Crystal & Symmetry & Case & lab value & Functional & Remark & Result \\
\hline
Ag (metallic silver) & Fm$\bar{3}$m & substitutional vanadium atom & - & PBEsol & this method missed its lab check & ΔE$_{f}$ at a hydrostatic volume change ΔV/V$_{0}$ = -1.5% -10 meV; ΔE$_{f}$ at a hydrostatic volume change ΔV/V$_{0}$ = +1.5% 9 meV; E$_{f}$(ε) − E$_{f}$(0) for biaxial strain ε = -2% in the (111) plane -7 meV; E$_{f}$(ε) − E$_{f}$(0) for biaxial strain ε = +2% in the (111) plane 28 meV; strain-induced shift in formation energy, uniaxial stress along [100], ε = -1% -1 meV; strain-induced shift in formation energy, uniaxial stress along [100], ε = +1% 0 meV \\
gas-phase reaction MoCl5 + Si(OCH3)(OSiH3)3 → Mo(OSi(OSiH3)3)Cl4 + CH3Cl & - & second reactant: a molecular model of a methoxy group; surface modeled: silica & - & ωB97M-V//ωB97X-D3(BJ) & - & Eckart tunneling correction factor for the highest transition state at 100 °C 1.3; Eckart tunneling correction factor for the highest transition state at 200 °C 1.2; Eckart tunneling correction factor for the highest transition state at 300 °C 1.1; Eckart tunneling correction factor for the highest transition state at 400 °C 1.1 \\
I⁺ + O + 2e⁻ channel in the electron ionization of gas-phase IO & - & - & - & r²SCAN-D4//ωB97X-D3(BJ) & not checked against measurements & reaction threshold energy from thermochemistry at 0 K 12.87 eV \\
a-InGaO (In:Ga = 3:1) & - & In atom (bonded to 6 O; 3.21 Å from the defect) at interstitial H (charge -1; as a hydroxyl; nearest metals Ga at 2.5 Å, Ga at 2.5 Å, In at 2.5 Å, In at 2.6 Å and In at 2.7 Å) & - & HSE06 on r²SCAN geometries & such values missed their lab check, which had only other elements; a learned potential made the glass; metals trap two of the electrons, and in HSE06 such forms are almost never as stable as charge +1 & quadrupole coupling constant C_Q of ¹¹⁵In 244 MHz \\
adsorbed SiBr$_{2}$ on Si-terminated tetragonal WSi$_{2}$(112) & - & - & - & RPBE//rev-vdW-DF2 & the same calculation in rev-vdW-DF2 missed its lab check & binding energy to the surface (negative if bound) -1.47 eV; formation energy E$_{f}$ with respect to gaseous HBr, SiH$_{4}$ and H$_{2}$ -1.60 eV \\
amorphous SiBCN (hydrogen content 8 at.%, cell composition Si$_{28}$B$_{24}$N$_{54}$C$_{8}$H$_{10}$) & - & reaction B-C + H2O → B-OH + H-C of one molecule with one B-C bond, attack on B (linked to 2 N, 1 C) with C leaving (linked to 1 B, 3 Si, at 102°/110°/132° to the breaking bond), for one representative linkage of 1.61 Å & - & PBE0-D3(BJ) on r²SCAN+rVV10 geometries & the same calculation in r2SCAN+rVV10 missed its lab check on reaction energies; the glass is a bond-switching model; this glass's gap and easiest reactions may be those of defects & net reaction energy E$_{rxn}$ (reference: molecule in vacuum and empty glass matrix, negative values favorable) -0.97 eV \\
monoclinic hafnium dioxide & P2$_{1}$/c & Pb on the Hf site, total magnetization (μB): 0 for q = 0, 1 for q = -1 & - & r²SCAN & one charge is never the lowest (negative U); such values missed their lab check & free-to-bound emission linewidth at 0 K (electron capture in charge state 0) 0.58 eV \\
the reaction AlH2(CH3)* → AlH(CH3)* + H* on Al/Co-terminated CoAl(110) & - & - & - & rev-vdW-DF2 & this method puts whole depositions too far uphill & reaction energy for separately adsorbed reactants and products -0.17 eV \\
RP Ca$_{2}$TiO$_{4}$ & - & (001) film at -2% biaxial strain, space group Pbca, the ideal Ruddlesden-Popper cell's axes a ≤ b, single domain at 0 K and fixed strain & - & r²SCAN+rVV10 with PBEsol's Born charges and ε∞ & this method missed its lab check & cross-plane relative permittivity ε$_{r}$ from the D–E chord between ±1 MV/cm 19.3; out-of-plane ΔP at 1 MV/cm 1.62 μC cm⁻²; stored energy density at an out-of-plane field of 1 MV/cm 0.81 J/cm³ \\
gas-phase reaction PH2(NMe2) → PH + HNMe2 & - & - & - & ωB97M(2)//PBE0-D3(BJ) & not checked against measurements; the products need a change of spin & one-step enthalpic barrier at 298 K 214.8 kJ/mol \\
Si(111), with one H on each top Si atom, after adsorbing 6.9 H per nm² & - & removal of one surface atom as SiH3(g), 1.15 nm² cell & - & rev-vdW-DF2//r²SCAN+rVV10 & not checked against measurements; a rebuilt layer, which a real surface needn't reach; an upper bound & E$_{removal}$ (easiest site found, any ligands from the surface) 2.44 eV \\
gaseous Ti(SiH3)4 & - & name: tetrakis(silyl)titanium & - & binary-encounter-Bethe (BEB) theory on Hartree-Fock orbitals with an ωB97M-V threshold & not checked against measurements; Hartree-Fock's electronic state may differ from DFT's & total electron impact ionisation cross-section at 10 eV 0.644 Å²; total electron impact ionisation cross-section at 12 eV 1.84 Å²; total electron impact ionisation cross-section at 15 eV 5.01 Å²; total electron impact ionisation cross-section at 20 eV 10.7 Å²; total electron impact ionisation cross-section at 30 eV 18.0 Å²; total electron impact ionisation cross-section at 50 eV 22.2 Å² \\
InGaZnO$_{4}$ in the amorphous state & - & O atom (bonded to 3 Ga; 2.99 Å from the defect) at an O vacancy holding two H (charge +2; as one H on metal and a hydroxyl; the missing O was bonded to 1 In, 1 Ga and 1 Zn; nearest metals Ga at 1.8 Å, In at 2.4 Å, Zn at 2.5 Å, Zn at 3.0 Å and Ga at 3.6 Å) & - & HSE06 on r²SCAN geometries & such values missed their lab check; a learned potential made the glass & nuclear quadrupole coupling constant C_Q of ¹⁷O 6.31 MHz \\
zinc-blende indium monophosphide & - & Ga on the In site, uncharged defects, concentration 1×10^20 cm^-3 & - & r²SCAN + T-matrix and Boltzmann transport & this method missed its lab check & lattice thermal conductivity suppression (1 − κ$_{L}$/κ$_{L}$,0) at 300 K 39 %; increase in inverse thermal conductivity at 300 K 9.8 m K/kW \\
Σ59 [1$\bar{1}$0](553) STGB in FCC Al & - & - & - & RPBE & not checked against measurements & interfacial work of separation 1.23 J/m² \\
cubic diamond (carbon) & - & substitutional Y atom, charge state q = 0, spin S = 1/2, defect density 1×10²⁰ cm⁻³ & - & HSE06 (partly with r²SCAN force constants) + T-matrix and Boltzmann transport & the same calculation in r2SCAN missed its lab check; leaves out scattering by the defect's spin or reorientation; from a small supercell, whose images affect the defect strongly; rough, as an atom is too loosely held to be harmonic & phonon thermal conductivity at 300 K with the defect's mass mismatch but unchanged force constants 614 W m-1 K-1; phonon thermal conductivity at 300 K with defect-induced force-constant changes but no mass difference 356 W m-1 K-1 \\
elementary step SiH$_{2}$N(C(CH$_{3}$)(NCH$_{3}$))(CH$_{3}$)* → SiH$_{2}$* + Me-amd* on the (111) surface of nickel & - & Me-amd: N,N'-dimethylacetamidinate & - & RPBE//rev-vdW-DF2 & - & E$_{a}$ from the adsorbed reactant 0.33 eV \\
gaseous Si(CF3)2 & - & name: bis(trifluoromethyl)silicon & - & ωB97X-D3(BJ) & - & distance between the central Si atom and a coordinating C atom 1.967 angstrom; θ(C–Si–C) 94 ° \\
Rh(111) with adsorbed F$_{2}$ and no other surface species or termination layer & - & coverage 1.01 per nm², reacted: split into 2 × F (on Rh), 1 F-F bond opened & - & r²SCAN+rVV10 & - & total Bader charge of the atoms originally in the adsorbate -1.28 e; Φ(with adsorbate) − Φ(without adsorbate) 0.33 eV \\
gaseous HfCl3(Me-amd) & - & name: trichloro(N,N'-dimethylacetamidinato)hafnium & - & binary-encounter-Bethe (BEB) theory on Hartree-Fock orbitals with an ωB97M-V threshold & not checked against measurements; Hartree-Fock's electronic state may differ from DFT's & Maxwellian EII rate coefficient at kT_e = 2 eV 5e-16 m³/s; Maxwellian EII rate coefficient at kT_e = 3 eV 4.4e-15 m³/s; Maxwellian EII rate coefficient at kT_e = 5 eV 3.1e-14 m³/s; Maxwellian EII rate coefficient at kT_e = 10 eV 1.7e-13 m³/s \\
Ti (titanium) & P6$_{3}$/mmc & - & Ti (α (hcp), P63/mmc): cohesive energy 4.85 eV per atom & rev-vdW-DF2 & - & cohesive energy per atom 5.38 eV per atom \\
unpassivated germanium (100) in the p(2×2) tilted-dimer structure & - & surface Ge atom (bonded to 4 Ge; 1.6 Å below the surface's top heavy atom; one of 8 alike) & - & HSE06 ΔSCF on r²SCAN+rVV10 geometries & a 3p hole stands in for the 3d one & Ge 3d5/2 binding energy (referenced to the vacuum level, calibrated to one measured line) 33.69 eV; germanium 3d5/2 core-electron binding energy shift (ΔCEBE) from the same level in the substrate -0.13 eV \\
hydroxylated α-Al$_{2}$O$_{3}$(0001) (15.3 bridging OH/nm²) & - & surface O atom (bonded to 2 Al, and to Al of the adsorbate; accepting an H bond from O; level with the adsorbate-free surface's top heavy atom) beside the adsorbed product of the step O-H* + AlMe3 → O-AlMe2* + CH4, areal coverage of 0.73 per square nanometer & - & r²SCAN on r²SCAN+rVV10 geometries & the product may have lower forms & ground-state partial charge on O from Bader analysis -1.65 e; Bader charge on O in the core-hole state, including the charge of the hole -0.93 e \\
BPSG oxide with atomic ratios B/Si = 3/14 and P/Si = 2/14 (simulation cell Si$_{28}$B$_{6}$P$_{4}$O$_{75}$) & - & reaction P-O + H2 → P-H + H-O of one molecule with one P-O bond, at one 1.56 Å bond picked for a low transition state, with the attacked P bonded to 4 O, and the leaving O to 1 P and 1 Si at an angle of 152° to the bond, with the molecule beside it, before it reacts & - & r²SCAN+rVV10 & the glass is a bond-switching model & net Bader charge of the phosphorus atom under attack 3.78 e; Bader charge of the leaving oxygen -1.62 e; atoms-in-molecules (AIM) net charge of the molecule's attacking hydrogen -0.08 e; q$_{Bader}$(transferred H) 0.09 e \\